First-principles data

| crystal | space group | system | method | remark | vacuum work function [eV] |
|---|---|---|---|---|---|
| Mg₃TaPd₄(110) surface | P4/mmm | 10.3 Å film | r2SCAN meta-GGA | - | 4.1 |
| TaSnSe₄ | C2/m | 2D slab, 2 layers | HSE06+D3(BJ) | doubtful | 5.3 |
| Mg₄YPt₅(110) surface | P4/mmm | 9.4 Å film | r²SCAN+SOC | - | 4.1 |
| Mg₃MoN₃(001) surface | Cmcm | 6.7 Å film | DFT (PBEsol) | - | 3.5 |
| NbRhAl₂ | - | (110)-cut slab, about 8 Å thick (on the ordered crystal's own axes), with Ru for the outermost Al | BLYP | - | 4.1 |
| MgNbCo2 | - | (110) film, about 11 Å thick, with Ga for the outermost Mg | DFT (PBEsol) | - | 4.5 |
| TaW(311) surface | Fd3̄m | 7.7 Å film | r2SCAN meta-GGA | - | 4.0 |
| BaSrAg₂Zn₂(112̄0) surface | P3̄m1 | 9.2 Å film | r²SCAN+SOC | - | 3.0 |